First-principles data

[r²SCAN on HSE06 geometries] diamond cubic silicon, substitutional Pd (Pd_Si), charge +1, spin 1/2, about C3v symmetry, nucleus: Si with 4 Si at 2.35 to 2.36 Å, 5.85 Å from the atom with the most spin, mean of 3 alike (remark: the isotropic part lacks core polarization): Fermi-contact hyperfine coupling a for silicon-29 = -8.31 MHz, A_dip(²⁹Si) (A∥ = A_iso + 2A_dip) = -1.66 MHz